Ba2AuGa (Amm2) by DFT-r2SCAN => calculated band gap 0.00 eV
barium aluminum germanide BaAlGe (P-6m2, no. 187), (10-10) facet by DFT-PBE => surface energy per unit area 0.71 J m-2
indium zirconium nitride InZr4N3 (P-6m2, no. 187), nonmagnetic calculation by DFT-r2SCAN => ΔHf -1.53 eV per atom
NbOCl2 (C2) by r²SCAN+rVV10 => crystal density 3.71 g/cc, energy above the convex hull of competing phases -37 meV per atom, energy of cohesion 5.19 eV per atom